ZnSnAsP (I212121, orthorhombic), arsenic-on-phosphorus antisite, Δμ at the growth limit of lowest defect ΔH_f by r²SCAN with HSE06 band edges => formation energy (E_F = E_g/2) 0.03 eV
TiAlO3 (P-1, triclinic), random alloy by hybrid DFT (HSE06) => calculated VBM–CBM gap 1.2 eV
Ba3Ge2B6O16 (P-1), (001) surface, ending in O over Ge, O, O and O, from the bulk band edges by DFT (r2SCAN) => electron affinity 5.0 eV
orthorhombic magnesium metasilicate perovskite, oxygen vacancy, Wyckoff 8d, x = 0.2, y = 0.55, z = 0.7 by hybrid DFT (HSE06) => (+1/+2) level relative to the valence band maximum 4.06 eV, (+1/+2) level's depth below the conduction band minimum 3.87 eV, (0/+1) level relative to the valence band maximum 4.21 eV, (0/+1) level's depth below the conduction band minimum 3.73 eV, (-1/0) level relative to the valence band maximum 6.73 eV, (-1/0) level's depth below the conduction band minimum 1.20 eV
PtF4 (Fdd2), Tm on Pt's site by r²SCAN with HSE06 band edges (remark: further charges may be stable; 4f levels left out) => (-1/0) level relative to the valence band maximum 1.44 eV, (-1/0) level's depth below the conduction band minimum 1.99 eV
Sr2CoRuSi2 (P-4m2, tetragonal) by r²SCAN+rVV10 => shortest Co–Si distance 2.31 angstrom, shortest Ru–Si distance 2.31 angstrom, shortest Sr–Si distance 3.23 angstrom
Rb2NaAl6F21 (C2, monoclinic), hydrogen interstitial defect by r²SCAN with HSE06 band edges (remark: By its imaginary polar vibration the perfect crystal would distort at 0 K, and these numbers are for the undistorted form) => zero-phonon line (ZPL) for hole capture at q = 0 6.84 eV, relaxation energy for hole capture in charge state 0 6.02 eV
tetragonal zinc orthotitanate, native titanium interstitial by r²SCAN with HSE06 band edges (remark: further charges may be stable) => (+3/+4) level relative to the valence band maximum 2.98 eV, (+3/+4) level's depth below the conduction band minimum 1.18 eV
(100)-oriented Sc3Zr2Co2 surface (C2/m, monoclinic), terminated by a half-occupied layer of Sc, with Sc and Zr beneath by DFT (r2SCAN) => work function Φ 3.4 eV
(100)-oriented BaIrIn4 surface (Pmma, orthorhombic), In-terminated, with In and BaIrIn beneath by DFT (r2SCAN) => work function Φ 4.2 eV
rutile stannic oxide, tin vacancy by r²SCAN with HSE06 band edges => number of unpaired electrons (q = -4) 0.00
hafnia (HfO2) (Pca21, orthorhombic), silicon on the oxygen site, Wyckoff site 4a, x = 0.13, y = 0.43, z = 0.36 by r²SCAN with HSE06 band edges (remark: further charges may be stable) => (+2/+4) level relative to the valence band maximum 3.34 eV, (+2/+4) level's depth below the conduction band minimum 2.74 eV, (+1/+2) level relative to the valence band maximum 3.89 eV, (+1/+2) level's depth below the conduction band minimum 2.19 eV, (0/+1) level relative to the valence band maximum 3.91 eV, (0/+1) level's depth below the conduction band minimum 2.17 eV